Simulation summary

According to r2SCAN+rVV10, Ga₃PdSm [I4̄m2, No. 119] has a D_calc of 8.40 g/cm^3, a formation energy with respect to competing phases of 29 meV/atom and a DOS(EF) of 0.35 per eV per atom.
At the r2SCAN level, Ag₂Au₃Ba [Cmcm, No. 63] shows a D_calc of 11.01 g/cm^3, a formation energy with respect to competing phases of 39 meV/atom, an E_coh per atom of 3.41 eV atom⁻¹ and a DOS(EF) of 0.34 per eV per atom.
According to r2SCAN, La2ZnTiO6 [P21/c] has a D_calc of 6.54 g/cm^3, a formation energy with respect to competing phases of -2 meV/atom and an E_coh per atom of 6.37 eV atom⁻¹.
At the r2SCAN+rVV10 level, Ag₅Cd₇La [Imm2, No. 44] shows a D_calc of 9.15 g/cm^3, a formation energy with respect to competing phases of 17 meV/atom, an E_coh per atom of 2.43 eV atom⁻¹ and a DOS(EF) of 0.53 per eV per atom.
According to r2SCAN, hollandite BaO₁₂Ru₆ [P4/n, No. 85] has a D_calc of 6.73 g/cm^3, a formation energy with respect to competing phases of 13 meV/atom, an E_coh per atom of 5.26 eV atom⁻¹ and a DOS(EF) of 0.30 per eV per atom.
At the r2SCAN level, Pd₂S [Pnma, No. 62] shows a D_calc of 8.47 g/cm^3, a formation energy with respect to competing phases of 190 meV/atom, an E_coh per atom of 3.87 eV atom⁻¹ and a DOS(EF) of 0.46 per eV per atom.
At the r2SCAN+rVV10 level, CuInMgTe₃ [Cm, No. 8] shows a D_calc of 5.22 g/cm^3, a formation energy with respect to competing phases of 27 meV/atom and an E_coh per atom of 3.22 eV atom⁻¹.
At the r2SCAN+rVV10 level, B₄Ba₂S₁₃Sr₅ [C2/c, No. 15] shows a D_calc of 3.46 g/cm^3, a formation energy with respect to competing phases of -5 meV/atom and an E_coh per atom of 5.03 eV atom⁻¹.